- neutral K atom interacting with a neutral Ir atom in vacuum, lowest electronic state found, relative to the separate atoms: scalar-relativistic Hartree-Fock (remark: not checked against measurements; lacks spin-orbit coupling, which matters here) interatomic potential energy U(r) at r = 1.6 Å 11.93 eV, interatomic potential energy U(r) at r = 1.8 Å 5.961 eV, interatomic potential energy U(r) at r = 2 Å 3.067 eV, interatomic potential energy U(r) at r = 2.2 Å 1.555 eV
- bulk InF3 (space group R-3c), etch reaction InF3(s) + H2(g) → InHF2(g) + HF(g): RPBE//r2SCAN+rVV10 (remark: only r2SCAN+rVV10 has a lab check's verdict) overall reaction energy per removed atom 1.98 eV
- bare Rh(111), reaction Ni(CO)4 → Ni(CO)3* + CO* (dissociative adsorption), 0.99 nm² cell: r2SCAN+rVV10 (remark: not checked against measurements; r2SCAN+rVV10's magnetism here may be an artefact) ΔE_ads before reaction (negative if bound) -3.95 eV, reaction energy from separated reactants to product -4.27 eV
- amorphous SiO₂ (densified), one CH4 molecule, at one cell's bottleneck, in a ring of 9 Si and 9 O atoms, centred 2.17 Å from the nearest atom of the undisturbed glass, closest contact H to O 2.05 Å, at the transition state: r2SCAN+rVV10 (remark: the glass is a bond-switching model) net charge of the molecule from Bader analysis 0.02 e, bond length (maximum over the molecule's bonds) 1.084 Å, greatest distance moved by any atom of the glass 0.46 Å, glass-network distortion energy ΔE_dist 0.95 eV